DD-PBE0 on HSE06 geometries predicts that Cl on O's site next to Hf on Zr's site in monoclinic ZrO2 (P21/c) (charge 0, spin 1/2, on the O site with 3 Zr at a mean 2.09 Å, about C1 symmetry, nucleus: Zr with 6 O at 2.10 to 2.27 Å and 1 Cl at 2.44 Å, with the most spin) (remark: not checked against measurements) has a C_Q(⁹¹Zr) of -25.2 MHz.

r²SCAN+rVV10 predicts that Si-doped polar orthorhombic Hf0.25Zr0.75O2 (Pca2₁) with Si on 6.25% of cation sites (0 GPa, Zr23Hf7Si2O64 quasirandom supercell, single configuration) (remark: a more distorted form of the stress-free polar phase is lower) has a direction-averaged clamped-strain static permittivity of 27.5, a static dielectric constant for E ∥ a (long axis), clamped cell of 20.0, a static relative permittivity ε_r along the b axis at constant strain of 29.6 and a static dielectric constant parallel to the polarization axis c at constant strain of 32.8.

HSE06 on r²SCAN geometries gives an extra Ir atom in amorphous Nb2O5 (charge +2, Fermi level at mid-gap, mean over cells' lowest sites) (remark: not checked against measurements; a learned potential made the glass; charge or spin leaves the guest in some cells; the glass settled further in some cells) a formation energy with μ_Ir set to the energy of an isolated Ir atom of -5.19 eV.

RPBE on r²SCAN geometries gives Mg on Nb's site in Nb4N3 (I4/mmm) (the lowest of the inequivalent sites) (remark: not checked against measurements) a dissolution energy of Mg with elemental bulk Mg and Nb as reference states of 0.25 eV.

HSE06 ΔSCF on r²SCAN+rVV10 geometries predicts that a C atom (bonded to 2 H, C and Al; one of 2 alike) of intact adsorbed AlEt3 on bare (10-10) face of GaN (1.01 nm⁻² coverage) (remark: its lab check passed, but had no case like this; at best metastable, as a reacted form is lower) has a C 1s BE (vs. E_vac of the adsorbate-free surface, one-point calibration to experiment) of 288.54 eV.

RPBE//r²SCAN+rVV10 gives the reaction F* + H* → HF(g) (recombinative desorption) at the two atoms of one dimer (Si-F and Ge-H) on otherwise saturated Cl/Si(001)-(2×1) surface (computational cell spanning 2.36 nm^2) (remark: r2SCAN+rVV10 missed its lab check on barriers) an activation energy of 2.28 eV, a reverse energy barrier from the product state before desorption of 0.16 eV and an overall E_a (max. rise from any state to a later state, incl. desorption) of 2.28 eV.

r²SCAN+rVV10 gives the ligand transfer F* + SiBr4 → Br* + SiFBr3, which hands Br to a top Al atom (originally bonded to 5 F) on alpha-AlF3 (01-12), 5-fold coordinated site (in-plane supercell area: 1.92 nm2) (remark: this method missed its lab check on barriers; a more strongly bound state lies off this path; the ligand ends on another atom) an overall activation barrier including product desorption (maximum energy increase from any state to a subsequent one) of 0.58 eV.

r²SCAN predicts that the Mn_Ru-H_i pair in Ru (ruthenium) (#194) (3.55 Å pair in a 96-site cell, 2 host atoms common to both first shells, H–Ru coordination number 6) has a relaxation volume difference ΔΩ_rel (pair minus sum of isolated defects) of -0.1 Å^3, a maximum displacement d_max of the host atoms of 0.04 Å, a Mn Bader charge of 0.69 e, a d_min(Mn-Ru) of 2.64 Å, a displacement of Mn from the ideal lattice site of 0.00 Å and a H Bader charge of -0.20 e.

r²SCAN+rVV10 gives an O atom (in HO2; bonded to H and O, and to Zn of the surface; accepting an H bond from O, donating an H bond to O) of reacted H2O2 (split into HO2 (on Zn) and H (on O)) on hydroxylated wz-ZnO(0001) (5.6 μ-OH nm⁻²) (0.92 nm⁻² coverage) (remark: the slab has an unscreened polarization field; other products may be lower) a bonded O–H distance of 1.06 Å, a d(O–O) of 1.48 Å, a bond length between adsorbate O and surface Zn of 2.09 Å, a hydrogen-bond distance to the H of the donor O–H group of 2.18 Å, a H···O hydrogen-bond length (as donor) of 1.43 Å and a height relative to the topmost heavy atom of the surface before adsorption of 0.6 Å.

r²SCAN predicts that germanium incorporated on the aluminum sublattice complexed with scandium incorporated on the aluminum sublattice in wurtzite aluminum nitride (#186) (charge -1, atom: N with 3 Al at 1.89 to 1.90 Å and 1 Ge at 1.99 Å, 2.0 Å from the defect) has a ground-state q_Bader(N) of -2.18 e and a change in N Bader charge relative to the perfect crystal of 0.23 e.

RPBE predicts that a Ge dangling bond (backed by two Si and one Ge) near the interface of SiO2 on relaxed Si0.25Ge0.75(001) (0.9 Å into the Si0.25Ge0.75 from interface 1, total charge 0, reaction: Ge• + HF → Ge-F + H) (remark: one path at one site in one model; the released atom ends up bonded, not free; an end point may not be fully relaxed; the products have a lower arrangement; not checked against measurements) has an activation energy of the reverse reaction of 0.84 eV and a reaction energy (negative = exothermic) of 0.30 eV.

DD-RSH-CAM predicts that the potassium interstitial in cubic dysprosium oxide (remark: a lower state may be missing; the carriers may be the host's own; this method missed its lab check on levels) has a ZPL (h⁺ capture at q = 0) of 5.65 eV, a relaxation energy E_rel (hole capture, initial charge 0) of 1.15 eV, an average phonon energy for hole capture in charge state 0 of 49 meV, a lower-bound estimate of the Huang–Rhys parameter S for hole trapping in charge state 0 of 23.4, a classical hole capture barrier from the configuration coordinate diagram (initial charge 0) of 4.42 eV and an E_em (radiative h⁺ capture, initial charge 0) of 4.51 eV.

HSE06 on r²SCAN geometries predicts that an In atom (bonded to 5 O; 3.92 Å from the defect) at an O vacancy (charge +2; the missing O was bonded to 4 In; nearest metals In at 2.2 Å, In at 2.6 Å, In at 2.7 Å, In at 2.8 Å and In at 3.6 Å) in In2O3 in the amorphous phase (remark: such values missed their lab check, which had only other elements; a learned potential made the glass; includes a lasting rearrangement of the glass) has a C_Q (e²qQ/h) of ¹¹⁵In of 196 MHz.

r²SCAN molecular dynamics predicts that a lattice C atom given an initial recoil energy in SiC (silicon carbide) (#186) (4H structure, 0 K, supercell of 192 atoms, struck atom 4-fold coordinated by Si on one of the symmetry-distinct sites, initial velocity ≈3° from [000-1] and 3° from the line to a bonded atom, aimed 0.1 Å wide of the Si atom 1.9 Å down the path) has a highest kinetic energy reached by any atom except the primary knock-on atom after a recoil of 35.7 eV of 21.6 eV, a highest kinetic energy reached by any atom except the primary knock-on atom after a recoil of 42.8 eV of 26.7 eV, a highest kinetic energy reached by any atom except the primary knock-on atom after a recoil of 51.4 eV of 33.1 eV, a highest kinetic energy reached by any atom except the primary knock-on atom after a recoil of 61.6 eV of 40.5 eV, a highest kinetic energy reached by any atom except the primary knock-on atom after a recoil of 74 eV of 49.9 eV and a highest kinetic energy reached by any atom except the primary knock-on atom after a recoil of 88.7 eV of 61.0 eV.

r²SCAN+rVV10 gives GaMe3 adsorbed on bare Ge(111), with adatoms and rest atoms (2×2) (coverage 0.60 × 10¹⁴ cm⁻², molecular state) (remark: at best metastable, as a reacted form is lower in r2SCAN+rVV10) a surface preparation energy (distortion to the adsorption geometry) of 0.06 eV, a ΔE_def of the adsorbate of 0.29 eV, a ΔE_int of the deformed adsorbate and slab of -1.20 eV and a nonlocal dispersion contribution to the adsorption energy of -0.31 eV.

harmonic transition-state theory on rev-vdW-DF2 predicts that the reaction AlH2Cl* → AlH2* + Cl* on Al-terminated D023-ZrAl3(110) (remark: this method missed its lab check on barriers) has a log10 k_fwd (s⁻¹) at 200 °C of 9.6, a log10 k_fwd (s⁻¹) at 300 °C of 10.1, a log10 k_fwd (s⁻¹) at 400 °C of 10.5, a common logarithm of the rate constant of the back reaction in s⁻¹ per site, at 300 °C and unit coverages of 10.9 and a log10 of the probability of reaction per surface impingement from the gas at 300 °C of 0.0.

PBEsol gives the band of the antisymmetric Hf-N stretch of N bonded to two C and Hf (mixed with the rock of CH3 bonded to N; symmetric N-C stretch of CH3 bonded to N; one mode per cell) at the reacting site after the step O-H* + HfCp(NMe2)3 → O-Hf(NMe2)3* + CpH on α-cristobalite SiO2(101) with 4.9 single silanols per nm² (1.6 nm² cell) (remark: not checked against measurements; the product may have lower forms) an infrared intensity per cell for polarization perpendicular to the surface of 0.9 km/mol.

r²SCAN predicts that Sb migration by the vacancy mechanism in HfC (Fm-3m) (on C's site, paired with a vacancy of C) has a Bader charge of Sb in the lowest-energy configuration of -1.15 e, a μ(Sb) in the lowest-energy state of 0 μB, a defect-induced volume change upon relaxation, lowest-energy state of 22.3 Å^3, a shortest Sb-Hf distance in the lowest-energy state of 2.55 Å and a shortest Sb-C distance in the lowest-energy state of 3.28 Å.

PBEsol gives Pb diffusion along the coincidence interface of Rh(111) with Al-terminated α-Al2O3(0001) (matched at 3:1 surface cells, rotated by 30°, Al2O3 strained by -2.2% and -2.2%) (remark: the same calculation in r2SCAN missed its lab check; an idealized interface; the cell's two interfaces act on each other across the thin layer) a migration energy of the substitutional lead–rhodium vacancy complex along [-101] of 2.11 eV and a migration energy of the substitutional lead–rhodium vacancy complex along [1-21] of 2.11 eV.

r²SCAN with a full core hole gives an O atom (neighbours In at 2.11 Å (which has 4 O), In at 2.16 Å (5 O), In at 2.30 Å (5 O), In at 2.42 Å (6 O)) in amorphous In-Ga-Zn oxide (In:Ga:Zn = 10:1:1) (defect-free, quenched sample 6, 1 eV broadening, energy scale calibrated to ZnO's measured peak) (remark: not checked against measurements; a learned potential made the glass) an O K-edge absorption intensity at the top of peak 1 of 2 (as a cross section) of 1.02 Mb and an O K-edge XAS peak cross-section (peak 2 of 2) of 0.81 Mb.

HSE06 gives an As vacancy with added N near the interface of Al2O3 on Ga-terminated GaAs(001) (1.7 Å into the GaAs from interface 1, the upper cation-terminated (001) face of GaAs against Al2O3) (remark: one site in one model; the defect moves or rebonds away from this site; not checked against measurements) a nitrogen binding energy referenced to the isolated atom in the n-type limit (Fermi energy at the CBM of GaAs, positive if favorable) of 5.10 eV.

r²SCAN + spin-orbit coupling + Boltzmann transport with a constant mean free path predicts that Lu7Pd2Te2 (#44) (geometry optimized at the r²SCAN level, axis convention a < c < b) (remark: the same calculation in r2SCAN missed its lab check; so anisotropic that a polycrystal's value can lie far from the mean) has an ordinary R_H at 295 K (H ∥ a, low-field limit, negative if electron-like) of 7.26 ×10⁻¹⁰ m³/C, an ordinary Hall coefficient R_0 at 295 K in a weak field parallel to b (negative for electron-like carriers) of -7.19 ×10⁻¹⁰ m³/C, a low-field ordinary Hall coeff. (295 K, B ∥ c, n-type negative) of -5.13 ×10⁻¹⁰ m³/C and a low-field ordinary Hall constant at 295 K, averaged over field directions (positive if hole-like) of -1.69 ×10⁻¹⁰ m³/C.

a collision-limit estimate on ωB97M(2)//PBE0-D3(BJ) gives the gas-phase reaction SiMe3(OAc) → SiMe3 + OAc (remark: not checked against measurements) a log10 of an upper bound on the high-pressure rate constant in s⁻¹ at 200 °C of -37.8.

HSE06 predicts that technetium incorporated on the aluminum sublattice in α-alumina (charge +3, spin 1/2, about C1 symmetry, nucleus: Tc with 6 O at 1.76 to 1.97 Å, part of the defect and with the most spin) has a local spin population from Voronoi analysis of 0.761 electrons, a local s-channel spin population (PAW-sphere projection) of 0.003 electrons, a N_p↑ − N_p↓ in the atom's PAW sphere of 0.003 electrons, a d-orbital spin population in the atom's PAW sphere of 0.752 electrons and a N_f↑ − N_f↓ in the atom's PAW sphere of 0.001 electrons.